Task: estimate the DFT (r2SCAN) result for Sr2ThZrN4 (P2/m).
Answer: ΔEf -1.50 eV per atom